Calculated properties

r2SCAN gives Hf2VFeAl2 [Amm2] a V-site V_zz of 1.85 ×10²¹ V/m², a V-site field-gradient asymmetry parameter of 0.73, a magnitude of the V quadrupole coupling constant of 2.33 MHz and a highest-frequency V NQR line of 0.470 MHz.